[r2SCAN+rVV10 on r2SCAN geometries] titanium mononitride (TiN) in Fm-3m, (100) cleavage through a layer of substitutional Fe on Ti sites, Fe sheet, 2.79 per nm² or 1 per 4 primitive cells of the plane, charge-balanced cell, separation between atomic planes 2.12 Å apart, outermost atoms Ti and N on either side (remark: not checked against measurements): W_sep(with Fe) − W_sep(pure) per Fe atom for rigid cleavage = -0.23 eV, maximum traction under rigid separation (estimated at the r2SCAN peak-traction opening) = 32.8 GPa, relative change in cohesive strength vs. the pure crystal (estimated at the r2SCAN peak-stress separation) = -3.4 %